ωB97M-V/SMD//B3LYP-D4 gives the initial intermediate of In-P bond oxidation by H₂O₂ in the InP cluster In(OH)₂(H₂O)-PH₂ in water (4 further explicit waters, etchant at 1 mol/L, multistep oxidation; at this point: with the bond whole and no new group other than water on the metal after the oxidant has split) an In(central)–P(leaving) Wiberg index of 0.68, a central In atomic charge (IAO) of 1.37 e and an IAO atomic charge on the departing P atom of 0.85 e.